formula	system	method	remark	result
a-SiO2 with OH coverage of 4.1 nm⁻²	C atom (in a molecule with no bond to the surface; bonded to 3 H and N; one of 2 alike) of intact adsorbed HNMe2, coverage 0.69 per nm²	PBEsol ΔSCF on r2SCAN+rVV10 geometries	not checked against measurements; one small patch, and a learned potential made the glass; the surface is metastable, as it has a lower form; at best metastable, as a reacted form is lower	core-level C 1s binding-energy shift (relative to C bonded to 3 H and N in gaseous HNMe2) -0.01 eV
pristine Ru(0001)	C atom (in C2H6Ga; bonded to 3 H and Ga; one of 2 alike) of the adsorbed product of the step GaMe3 → GaMe2* + Me*, coverage 0.99 per nm²	RPBE ΔSCF on r2SCAN+rVV10 geometries	not checked against measurements; the product may have lower forms	core-level C 1s binding-energy shift (relative to C bonded to 3 H and Ga in gaseous GaMe3, after adding the adsorbate-free surface's work function) -1.57 eV